Computed values

When interstitial Ag in monoclinic HfO2 in P21/c is calculated with DD-RSH-CAM (remark: a lower state may be missing; the carriers may be the host's own; this method missed its lab check on levels), the ZPL energy for electron capture by the +2 charge state is 4.65 eV, the Franck-Condon shift d<sub>FC</sub> for capture of an electron by a center of charge +2 is 1.53 eV, the avg. phonon energy (e⁻ capture at q = +2) is 63 meV, the configuration-coordinate crossing-point barrier for electron capture by the +2 charge state is 1.59 eV, the peak photon energy emitted if electron capture by the +2 charge state is radiative is 3.12 eV and the 300 K emission peak width (FWHM) for capture of a CBM electron by the +2 charge state is 0.80 eV.

When H2 adsorbed on a full inhibitor layer of acetylacetone (enol) (bound by Hacac → C5H7O2* + ½ H2; 2.7 per nm²) on clean (110) facet of W (lateral cell area: 1.48 nm²) is calculated with RPBE//r²SCAN+rVV10 (remark: r2SCAN+rVV10 missed its lab check on layers' densities and losses), the energy change on adsorption of the intact molecule (negative if bound) is 0.02 eV.

We ran RPBE//rev-vdW-DF2 on adsorbed cyclo-C(CHCH<sub>2</sub>)CHCHCHCHCH on the (111) surface of molybdenum (remark: the same calculation in rev-vdW-DF2 missed its lab check) and found that its E<sub>ads</sub> (negative if bound) is -1.12 eV and its E<sub>form</sub> using CH<sub>4</sub> gas and H<sub>2</sub> gas as references is 8.69 eV.

When an F atom (in F2N; bonded to N; one of 2 alike) of reacted NF3 (split into F2N (on Si) and F (on Si)) on Si(111), with one H on each top Si atom (coverage 0.87 per nm²) is calculated with r²SCAN ΔSCF on r²SCAN+rVV10 geometries (remark: not checked against measurements; other products may be lower), the ΔBE_initial(F 1s) vs. F bonded to N in NF<sub>3</sub>(g) is -1.69 eV.

When the reaction Ru(dmpd)2* → Ru(dmpd)* + dmpd* on Ru(0001) (dmpd: 2,4-dimethylpentadienyl) is calculated with optB88-vdW//rev-vdW-DF2 (remark: the same calculation in rev-vdW-DF2 missed its lab check; the saddle is mainly another motion than the bond's breaking; further bonds break past the saddle), the activation energy from the adsorbed reactant is 0.97 eV and the TS energy vs. gas-phase reactant is -0.14 eV.

When Si on Hf's site paired with one Hf vacancy in Hf1 Si1 in Pnma, no. 62 is calculated with r²SCAN + transition-state theory with r²SCAN vibrations (remark: this method missed its lab check on diffusion in compounds; a lower path may exist), the log10 of the defect diffusion coefficient along the c axis in cm²/s at 300 °C is -28.5.

We ran DD-PBE0 on HSE06 geometries on Fe<sub>Si</sub> in 4H-SiC in P6<sub>3</sub>mc, no. 186 (4H polytype, charge +1, spin 3/2, on the hexagonal site of Si, about C3v symmetry, nucleus: Si with 4 C at 1.87 to 1.91 Å, 3.09 Å from the atom with the most spin, mean of 6 alike) (remark: the ground state is unsure) and found that its ∫(ρ↑ − ρ↓) dV over the atom's Voronoi cell is 0.011 electrons.

We ran r²SCAN+rVV10 on WF<sub>6</sub> on a-Si<sub>3</sub>N<sub>4</sub> with 4.3 NH<sub>2</sub> and 4.3 NH per nm² (intact molecule, surface coverage 0.86 nm^-2) (remark: partly dissociated, with a bond stretched by over 18%; one small patch, and a learned potential made the glass; the surface is metastable, as it has a lower form) and found that its net charge of the adsorbed species by Bader partitioning is -0.63 e and its change in vacuum level on adsorption is 1.15 eV.

We ran PBE0-D3(BJ) on the gas-phase reaction ZnHI → Zn + HI (remark: not checked against measurements) and found that its one-step enthalpic barrier at 298 K is 245.3 kJ mol⁻¹ and its ΔS^‡ for one step at 298 K, 1 bar is 19 J/(mol K).

When a Zn atom (bonded to 4 O; 3.96 Å from the defect) at an O vacancy holding one H (charge +1; as H on metal; the missing O was bonded to 3 Ga and 1 Zn; nearest metals Ga at 1.8 Å, Ga at 2.2 Å, Ga at 2.3 Å, Zn at 2.3 Å and Ga at 2.9 Å) in a-In–Ga–Zn–O with cation ratio In:Ga:Zn = 1:3:2 is calculated with r2SCAN (remark: not checked against measurements; a learned potential made the glass; without the cell's charged background, about 0.2 eV higher per unit of positive charge; with the core hole its sign may differ), the initial-state zinc 1s core-electron binding energy minus its mean value in the film without defects is 0.26 eV and the initial-state ΔBE(Zn 1s) vs. the same atom without the defect is 0.10 eV.

We ran transition-state theory on optB88-vdW//r²SCAN+rVV10 (no better than guessing on published processes) on the initial uptake of dicarbonyl(methylcyclopentadienyl)(nitrosyl)molybdenum after the inhibitor acetylacetone (enol) (100 Pa; a full layer wherever it stays) on Mo(110) (bare) against a-Si<sub>3</sub>N<sub>4</sub> terminated by NH<sub>2</sub> at 4.3 per nm² and NH at 4.3 per nm² (p<sub>precursor</sub> = 10 Pa) (remark: r2SCAN+rVV10 missed its lab check on sticking probabilities; first steps on ideal surfaces, not a film's selectivity; one patch of a glass that a learned potential made; the slab has a lower form; this approach missed its lab check on selectivity; uptake on Mo(110) is rough) and found that its orders of magnitude by which uptake on Mo(110) is faster than on Si<sub>3</sub>N<sub>4</sub> at 150 °C is -11.9, its orders of magnitude by which uptake on Mo(110) is faster than on Si<sub>3</sub>N<sub>4</sub> at 250 °C is -10.2 and its orders of magnitude by which uptake on Mo(110) is faster than on Si<sub>3</sub>N<sub>4</sub> at 350 °C is -9.0.

When the gas-phase dissociative ionization e⁻ + BiI → Bi⁺ + I + 2 e⁻ is calculated with CCSD(T)//ωB97X-D3(BJ) (remark: not checked against measurements; an atom's spin-orbit lowering may be too small), the thermochemical threshold E<sub>th</sub>(0 K) is 9.23 eV.

We ran HSE06 on r²SCAN geometries on an O atom (bonded to 1 In and 2 Ga at 1.81 to 2.21 Å) in amorphous indium gallium oxide with an atomic In:Ga ratio of 1:5 (pristine, quenched model 2) (remark: such values missed their lab check; a learned potential made the glass) and found that its oxygen-17 quadrupolar coupling C_Q is 4.42 MHz.

When the aqueous HF + H<sub>3</sub>O⁺ etch step on an oxidized Ti nitride surface (cluster Ti(OH)<sub>3</sub>-NH<sub>2</sub>, Ti-N bond broken) (via initial addition of the incoming ligand to the metal, 1 M etchant as a preformed complex, 3 added explicit waters) is calculated with PBE0-D3(BJ)/SMD//B3LYP-D4 (remark: this method missed its lab check; includes the metal's uptake of water; the metal may hold too few waters), the complexation free energy at 25 °C (reactant complex minus separated reactants) is -44.0 kJ mol⁻¹, the Gibbs energy change at 25 °C on going from the separated reactants to transition state 1 (Ti-F formation accompanied by 2 H transfers) is -26.6 kJ mol⁻¹, the Gibbs free energy of the intermediate (bond intact, new non-water ligand on the metal) relative to the separated reactants at 25 °C is -77.8 kJ mol⁻¹, the ΔG(separated reactants → TS2) for Ti–N bond cleavage with transfer of hydrogen at 25 °C is -37.9 kJ mol⁻¹ and the G(product complex) − G(separated reactants) at 25 °C is -78.6 kJ mol⁻¹.

When an unsupported (101) nanosheet comprising 8 cationic layers of orthorhombic Pca21-ZrO<sub>2</sub> (polar axis ∥ c, biaxial strain ε = +1.5%, uncapped) is calculated with r²SCAN+rVV10 (remark: not checked against measurements; it may have no barrier to the lower form; only metastable), the mean QTAIM charge of the cations in cation plane 7 from the surface at the positive end of the polarization is 2.66 e and the mean QTAIM charge of the cations in cation plane 8 from the surface at the positive end of the polarization is 2.60 e.

We ran r²SCAN+rVV10//rev-vdW-DF2 on NbH* → Nb* + H* on Si-terminated NbSi<sub>2</sub>(10-12) (remark: this method puts whole depositions too far uphill; the surface itself rearranges) and found that its reaction energy with each species adsorbed separately is -0.39 eV.